DFT results

amorphous SiO2 with 4.1 OH per nm², MoCl5 adsorbed on a full inhibitor layer of (tert-butyl)(dimethylamino)dimethylsilane (bound by SiMe2(tBu)(NMe2) + H* → SiC6H15* + C2H7N; 2.1 per nm²), less one molecule per cell,, 1.45 nm² cell by transition-state theory on HSE06-D3(BJ)//r2SCAN+rVV10 (remark: not checked against measurements; one patch of a glass that a learned potential made; the slab has a lower form; with estimated vibrations) => Arrhenius parameter Ea of molecular desorption at 400 °C 0.87 eV, log10 of the molecular desorption rate constant in s⁻¹ at 250 °C 9.4, log10 of the molecular desorption rate constant in s⁻¹ at 400 °C 11.3, log10 of the molecular desorption rate constant in s⁻¹ at 550 °C 12.5
amorphous HfO2 with 6.7 OH per nm², tetrakis(tert-butoxo)hafnium adsorbed on a full inhibitor layer of (dimethylamino)trimethylsilane (bound by SiMe3(NMe2) + H* → SiC3H9* + C2H7N; 2.5 per nm²), 1.19 nm² cell by transition-state theory on HSE06-D3(BJ)//r2SCAN+rVV10 (remark: not checked against measurements; crowded by its periodic images; one patch of a glass that a learned potential made; with estimated vibrations) => Arrhenius parameter Ea of molecular desorption at 250 °C 0.98 eV, log10 of the molecular desorption rate constant in s⁻¹ at 150 °C 9.2, log10 of the molecular desorption rate constant in s⁻¹ at 250 °C 11.4, log10 of the molecular desorption rate constant in s⁻¹ at 350 °C 12.9
non-crystalline Si₃N₄ with 4.3 surface NH₂ and 4.3 surface NH per square nanometer, dicarbonyl(methylcyclopentadienyl)(nitrosyl)molybdenum adsorbed, supercell area of 1.16 nm² by transition-state theory on rev-vdW-DF2//r2SCAN+rVV10 (remark: not checked against measurements; one patch of a glass that a learned potential made; the slab has a lower form) => Arrhenius parameter Ea of molecular desorption at 250 °C 0.65 eV, log10 of the molecular desorption rate constant in s⁻¹ at 150 °C 10.3, log10 of the molecular desorption rate constant in s⁻¹ at 250 °C 11.8, log10 of the molecular desorption rate constant in s⁻¹ at 350 °C 12.8
clean (0001) surface of ruthenium, bis(cyclopentadienyl)ruthenium adsorbed on a full inhibitor layer of aniline (bound by aniline → C6H6N* + ½ H2; 1.9 per nm²), supercell area of 1.57 nm² by transition-state theory on rev-vdW-DF2//r2SCAN+rVV10 (remark: not checked against measurements; with estimated vibrations) => Arrhenius parameter Ea of molecular desorption at 250 °C 0.65 eV, log10 of the molecular desorption rate constant in s⁻¹ at 150 °C 8.6, log10 of the molecular desorption rate constant in s⁻¹ at 250 °C 10.1, log10 of the molecular desorption rate constant in s⁻¹ at 350 °C 11.1
clean (110) surface of tungsten, H2O adsorbed on a full inhibitor layer of butanal (bound by butanal → C4H7O* + ½ H2; 4.0 per nm²), supercell area of 1.48 nm² by transition-state theory on rev-vdW-DF2//r2SCAN+rVV10 (remark: r2SCAN+rVV10 missed its lab check on layers' densities and losses) => Arrhenius parameter Ea of molecular desorption at 250 °C 0.54 eV, log10 of the molecular desorption rate constant in s⁻¹ at 150 °C 10.8, log10 of the molecular desorption rate constant in s⁻¹ at 250 °C 12.1, log10 of the molecular desorption rate constant in s⁻¹ at 350 °C 12.9
amorphous Al₂O₃ with 7.2 OH per 100 Å² of surface, dicarbonyl(methylcyclopentadienyl)(nitrosyl)molybdenum adsorbed on a full inhibitor layer of (dimethylamino)trimethylsilane (bound by SiMe3(NMe2) + H* → SiC3H9* + C2H7N; 2.7 per nm²), less one molecule per cell,, supercell area of 1.11 nm² by transition-state theory on optB88-vdW//r2SCAN+rVV10 (remark: not checked against measurements; one patch of a glass that a learned potential made; the slab has a lower form; with estimated vibrations) => Arrhenius parameter Ea of molecular desorption at 250 °C 0.98 eV, log10 of the molecular desorption rate constant in s⁻¹ at 150 °C 7.9, log10 of the molecular desorption rate constant in s⁻¹ at 250 °C 10.2, log10 of the molecular desorption rate constant in s⁻¹ at 350 °C 11.7
AlN(0001) with θ(NH₂) = 0.75 and θ(NH₃) = 0.25 per top-layer Al atom, (ethylcyclopentadienyl)(pyrrolyl)ruthenium adsorbed, supercell area of 1.00 nm² by transition-state theory on r2SCAN+rVV10 (remark: not checked against measurements; the polar slab has an unscreened field) => Arrhenius parameter Ea of molecular desorption at 250 °C 0.69 eV, log10(ν_des / s⁻¹) for desorption of the intact molecule at 250 °C 17.8, log10 of the molecular desorption rate constant in s⁻¹ at 150 °C 9.5, log10 of the molecular desorption rate constant in s⁻¹ at 250 °C 11.1, log10 of the molecular desorption rate constant in s⁻¹ at 350 °C 12.2, log10 of the molecular desorption rate constant in s⁻¹ at 450 °C 12.9
clean (111) surface of copper, bis(cyclopentadienyl)ruthenium adsorbed on a full inhibitor layer of butylphosphonic acid (bound by BuPO3H2 → PC4H10O3* + ½ H2; 5.4 per nm²), less one molecule per cell,, supercell area of 1.48 nm² by transition-state theory on optB88-vdW//r2SCAN+rVV10 (remark: not checked against measurements; the reference layer relaxed to a lower form; with estimated vibrations) => Arrhenius parameter Ea of molecular desorption at 250 °C 0.51 eV, log10 of the molecular desorption rate constant in s⁻¹ at 150 °C 10.1, log10 of the molecular desorption rate constant in s⁻¹ at 250 °C 11.3, log10 of the molecular desorption rate constant in s⁻¹ at 350 °C 12.1
pristine (100) surface of TiN, (2,4-dimethylpentadienyl)(ethylcyclopentadienyl)ruthenium adsorbed, supercell area of 1.16 nm² by transition-state theory on r2SCAN+rVV10 (remark: not checked against measurements) => Arrhenius parameter Ea of molecular desorption at 250 °C 1.09 eV, log10(ν_des / s⁻¹) for desorption of the intact molecule at 250 °C 17.9, log10 of the molecular desorption rate constant in s⁻¹ at 150 °C 4.9, log10 of the molecular desorption rate constant in s⁻¹ at 250 °C 7.4, log10 of the molecular desorption rate constant in s⁻¹ at 350 °C 9.0, log10 of the molecular desorption rate constant in s⁻¹ at 450 °C 10.2
clean (110) surface of molybdenum, Mo(CO)6 adsorbed on a full inhibitor layer of butanoic acid (bound by nPrCOOH → C4H7O* + O* + ½ H2; 3.9 per nm²), supercell area of 1.54 nm² by transition-state theory on r2SCAN+rVV10 (remark: not checked against measurements; with estimated vibrations) => Arrhenius parameter Ea of molecular desorption at 250 °C 0.38 eV, log10(ν_des / s⁻¹) for desorption of the intact molecule at 250 °C 16.4, log10 of the molecular desorption rate constant in s⁻¹ at 150 °C 11.9, log10 of the molecular desorption rate constant in s⁻¹ at 250 °C 12.7